Ga7AsSb6 in R3m, No. 160 by PET-MAD-S 1.6 (machine-learned potential) (remark: metallic, and in good metals electrons carry most of the heat; the lattice part leaves out scattering by electrons, so may be too high) → lowest zone-centre optic mode frequency (negative when imaginary) 27.36 cm^-1, average κ_L at room temperature 22.37 W/(m K), lattice thermal conductivity perpendicular to the c axis at room temperature 23.51 W/(m K), κ_L,c(300 K) 20.08 W/(m K), orientation-averaged phonon thermal conductivity at room temperature for isotopically pure material 22.74 W/(m K)
Si3C in P6_3mc, No. 186 by r²SCAN+rVV10 → V/N 14.7 Å³ per atom
In3Al2N3Sb2 in R3m, No. 160 by LDA → DOS within ~0.2 eV of E_F 0.190 states/eV per atom
CsNaPH in P3m1, No. 156, at a pressure of 2 GPa by HSE → computed energy gap 2.17 eV